Computed values

## ordered HfS$_{1.5}$Se$_{0.5}$ [P3m1]
PET-OMat-S+D3(BJ) (machine-learned potential) results
bulk modulus B: 42 GPa

## PbS, nanosheet
PW91 results
IP: 4.51 eV

## GeTiO$_3$ [Amm2]
MACE-MPA-0 (machine-learned potential) results
lowest optical phonon frequency at Γ (imaginary shown as negative): -204.4 cm-1

## ordered SnS$_{0.5}$Se$_{0.5}$ [R$\bar{3}$m]
PBEsol results
ΔE$_f$: -0.45 eV atom⁻¹